tetragonal Bi2O2Te in I4/mmm, +3% uniaxial strain along [001]
functional: r2SCAN meta-GGA
lowest Γ-point phonon frequency excluding acoustic modes (imaginary reported as negative): 13.15 cm^-1

trigonal TaTi2SiC4 in P3m1
functional: DFT (PBEsol)
elastic constant C33: 236.6 GPa
elastic constant C44: 59.70 GPa
Poisson's ratio (Hill): 0.343
longitudinal sound speed in the polycrystalline material: 6.846 km s⁻¹
aggregate shear-wave velocity VS: 3.349 km s⁻¹
Debye temperature from elastic constants: 483.1 K

Sr2Mg2SiGe in P4mm, -1.5% uniaxial strain along [110]
functional: r2SCAN meta-GGA
lowest Γ-point phonon frequency excluding acoustic modes (imaginary reported as negative): 95.59 cm^-1

monoclinic CaPN in P21/m
functional: r2SCAN meta-GGA
remark: without LO-TO splitting
highest Γ-point phonon frequency: 969 cm^-1